Simulation summary

According to r2SCAN+U, tetragonal Sr$_{8}$Fe$_{8}$O$_{23}$ has a real part ε$_{1}$ of the complex permittivity for 633 nm light of 4.3 and an imaginary part of the dielectric function at 633 nm of 4.9.
At the r²SCAN level, cubic Sr2Si [Fm-3m] shows a G of 19.8 GPa, a tensile modulus of 48.9 GPa, a Poisson ratio of 0.24, a density of 3.04 g cm⁻³, a bulk modulus of 30.9 GPa and a universal elastic anisotropy index of 0.55.
According to r2SCAN+rVV10, Sr2ZnSbN [P21/m] has an elastic constant C$_{11}$ of 99.0 GPa, an elastic constant C$_{12}$ of 30.2 GPa, an elastic constant C$_{13}$ of 30.0 GPa, an elastic constant C$_{22}$ of 127 GPa, an elastic constant C$_{23}$ of 26.0 GPa and an elastic constant C$_{33}$ of 80.2 GPa.
At the r²SCAN level, Hf$_{2}$As [#62] shows an EFG V$_{zz}$ (As) of 7.86 ×10²¹ V/m², a (V$_{xx}$ − V$_{yy}$)/V$_{zz}$ at the As site of 0.22, an abs(C$_{Q}$) for As of 59.1 MHz and a highest nuclear quadrupole resonance frequency of arsenic of 29.8 MHz.
At the r2SCAN+U level, Cs2KV2F7 [I4/mmm] shows an electron DOS effective mass of 0.50 m₀, a conduction band effective density of states N$_{c}$ at 300 K of 9e+18 cm⁻³, a CB1–CB2 separation within the CBM spin channel of 0.12 eV, a m$_{h}$* (DOS) of 42 m₀, a N$_{V}$ (300 K) of 6.8e+21 cm⁻³ and a ΔE to next VB (same spin) of 0.00 eV.
At the r²SCAN level, YbRh$_{2}$SiP [#107] shows an average Bader volume of Yb of 14.6 Å3, an average Bader volume of Rh of 17.3 Å3, an average Bader volume of Si of 12.0 Å3 and an average Bader volume of P of 17.3 Å3.
According to r²SCAN, SrLa$_{2}$GeN$_{4}$ [#63] has a first-neighbor distance r(Ge–N) of 1.83 Å, a first-neighbor distance r(La–N) of 2.46 Å and a first-neighbor distance r(Sr–N) of 2.90 Å.
At the r²SCAN level, MgGa2Bi [P4/mmm] shows a real part ε$_{1}$ of the complex permittivity for 633 nm light of -23 and an imaginary part of the dielectric function at 633 nm of 32.